Simulation summary

At the r²SCAN+rVV10 level, the reaction Ru(C6H6)(chd·H)* + H2 → RuH(C6H6)* + chd·H2 on amorphous SiO2 with 4.1 OH per nm², carrying the product of O-H* + Ru(C6H6)(chd) → O-Ru(C6H6)(chd·H)* (1.45 nm² cell) (remark: one patch of a glass that a learned potential made; the precursor's own reaction is doubtful; the reference surface relaxed to a lower form; the slab has a lower form) shows a d(Ru–H) of the new bond in the product of 1.60 Å.